With ωB97M-V//ωB97X-D3(BJ), we obtain for the reactant-side complex (gas-phase addition, MoO2Cl2 + NH3 → MoO(NH2)(OH)Cl2) (multiplicity: singlet) (remark: not checked against measurements) an enthalpy at 298 K with respect to the infinitely separated reactants of -68.2 kJ mol⁻¹.
With r²SCAN-D4//ωB97X-D3(BJ), we obtain for the entrance complex for the MoO2Br + HBr abstraction channel of the gas-phase H + MoO2Br2 reaction (spin-1/2 state) (remark: not checked against measurements) an enthalpy at 298 K with respect to the infinitely separated reactants of -27.7 kJ mol⁻¹.
With r²SCAN-D4//ωB97X-D3(BJ), we obtain for the precursor complex in the gas-phase ligand metathesis of AlH(CH3)2 with AlCl3 giving AlH(CH3)Cl and Al(CH3)Cl2 (multiplicity: singlet) (remark: not checked against measurements) an enthalpy at 298 K with respect to the infinitely separated reactants of -153.3 kJ mol⁻¹.
Calculations on the reactant complex of the gas-phase ligand exchange Cu(hfac)(vtms) + AlH3 → CuH(vtms) + AlH2(hfac) (singlet; hfac: hexafluoroacetylacetonate, vtms: vinyltrimethylsilane, SiC5H12) with PW6B95-D3(BJ)//ωB97X-D3(BJ) (remark: not checked against measurements) yield an enthalpy at 298 K with respect to the infinitely separated reactants of -69.0 kJ mol⁻¹.
With PBE0-D3(BJ)//ωB97X-D3(BJ), we obtain for a gas-phase ligand-exchange intermediate (reactants HfF4 + AlI3, products HfF3I + AlFI2) (singlet, both breaking and forming bonds present, off the reaction path) (remark: not checked against measurements) an enthalpy at 298 K with respect to the infinitely separated reactants of -107.6 kJ mol⁻¹.
Calculations on the product complex of the gas-phase reaction CH3CH2SH + Si(O)(OSiH3)3 → CH3CHSH + Si(OH)(OSiH3)3 (doublet; second reactant: a molecular model of a non-bridging oxygen, which is an Si-O radical; surface modeled: silica) with PW6B95-D3(BJ)//ωB97X-D3(BJ) (remark: not checked against measurements) yield an enthalpy at 298 K with respect to the infinitely separated reactants of -145.3 kJ mol⁻¹.
Calculations on the reactant complex of the gas-phase protolysis WH2Cp2 + CH3OH → WH(CH3O)Cp2 + H2 (singlet) with PW6B95-D3(BJ)//ωB97X-D3(BJ) (remark: not checked against measurements) yield an enthalpy at 298 K with respect to the infinitely separated reactants of -27.7 kJ mol⁻¹.
With ωB97M-V//ωB97X-D3(BJ), we obtain for the precomplex for the vapor-phase conversion of Al(CH3)3 and Si(OH)(OSiH3)3 into Al(OSi(OSiH3)3)(CH3)2 and CH4 (singlet; second reactant: a molecular model of a lone silanol; surface modeled: silica) (remark: not checked against measurements) an enthalpy at 298 K with respect to the infinitely separated reactants of -75.3 kJ mol⁻¹.